{"compound": "cleavage of the AsH–F bond in gas-phase AsHF", "method": "CCSD(T)//ωB97X-D3(BJ)", "remark": "not checked against measurements", "bond dissociation energy at 0 K [eV]": 4.18}
{"compound": "gas-phase dissociation BH3(NCMe) → BH2(NCMe) + H", "system": "NCMe: acetonitrile", "method": "B2GP-PLYP-D3(BJ)//ωB97X-D3(BJ)", "remark": "not checked against measurements", "bond dissociation energy at 0 K [eV]": 3.17}
{"compound": "cleavage of the VOBr2–Br bond in gas-phase VOBr3", "method": "B2GP-PLYP-D3(BJ)//ωB97X-D3(BJ)", "remark": "not checked against measurements", "bond dissociation energy at 0 K [eV]": 3.38}
{"compound": "cleavage of the GeCl(NH2)–Cl bond in gas-phase GeCl2(NH2)", "method": "PBE0-D3(BJ)//ωB97X-D3(BJ)", "remark": "not checked against measurements", "bond dissociation energy at 0 K [eV]": 2.05}
{"compound": "the gas-phase dissociation TaF5(OMe2) → TaF5 + Me2O", "method": "ωB97M-V//ωB97X-D3(BJ)", "remark": "not checked against measurements", "bond dissociation energy at 0 K [eV]": 1.15}
{"compound": "gas-phase dissociation In(NEtMe)2 → In(NEtMe) + NEtMe", "method": "r²SCAN-D4//ωB97X-D3(BJ)", "remark": "not checked against measurements", "bond dissociation energy at 0 K [eV]": 0.68}
{"compound": "the gas-phase dissociation MoHCl4 → MoCl4 + H", "method": "ωB97M-V//ωB97X-D3(BJ)", "remark": "not checked against measurements", "bond dissociation energy at 0 K [eV]": 1.24}
{"compound": "cleavage of the MoClBr–O bond in gas-phase MoOClBr", "method": "CCSD(T)//ωB97X-D3(BJ)", "remark": "not checked against measurements; some of this molecule's thresholds have a large triples correction", "bond dissociation energy at 0 K [eV]": 6.79}
{"compound": "gas-phase dissociation BMeCl → BCl + CH3", "method": "ωB97M-V//ωB97X-D3(BJ)", "remark": "not checked against measurements", "bond dissociation energy at 0 K [eV]": 2.70}
{"compound": "the gas-phase dissociation AlHBr2 → AlHBr + Br", "method": "PBE0-D3(BJ)//ωB97X-D3(BJ)", "remark": "not checked against measurements", "bond dissociation energy at 0 K [eV]": 4.21}
{"compound": "cleavage of the Zn(CF3)–H bond in gas-phase ZnH(CF3)", "method": "r²SCAN-D4//ωB97X-D3(BJ)", "remark": "not checked against measurements", "bond dissociation energy at 0 K [eV]": 3.25}
{"compound": "gas-phase dissociation SiF3(OiPr) → SiF2(OiPr) + F", "method": "B2GP-PLYP-D3(BJ)//ωB97X-D3(BJ)", "remark": "not checked against measurements", "bond dissociation energy at 0 K [eV]": 6.98}
{"compound": "gas-phase dissociation Hf(NMe2)2(OEt) → Hf(NMe2)(OEt) + NMe2", "method": "PBE0-D3(BJ)//ωB97X-D3(BJ)", "remark": "not checked against measurements", "bond dissociation energy at 0 K [eV]": 3.75}
{"compound": "gas-phase dissociation ScCl2(OMe) → ScCl2 + OCH3", "method": "ωB97M-V//ωB97X-D3(BJ)", "remark": "not checked against measurements; unsure, as CCSD(T) disagrees", "bond dissociation energy at 0 K [eV]": 4.97}
{"compound": "cleavage of the Co(NH2)–Cl bond in gas-phase CoCl(NH2)", "method": "B2GP-PLYP-D3(BJ)//ωB97X-D3(BJ)", "remark": "not checked against measurements; an electronic state is unsure", "bond dissociation energy at 0 K [eV]": 4.69}
{"compound": "cleavage of the ReO3–Br bond in gas-phase ReO3Br", "method": "ωB97M-V//ωB97X-D3(BJ)", "remark": "not checked against measurements", "bond dissociation energy at 0 K [eV]": 3.40}